SrSn$_{2}$Si$_{2}$ in P$\bar{3}$m1
functional: PBE
density of electronic states g(E) within roughly 0.2 eV on either side of the Fermi level: 0.259 states/eV per atom

rock-salt hafnium nitride
functional: r²SCAN
density of electronic states g(E) within roughly 0.2 eV on either side of the Fermi level: 0.296 states/eV per atom
avg. Fermi velocity v$_{F}$: 11.10 10⁵ m/s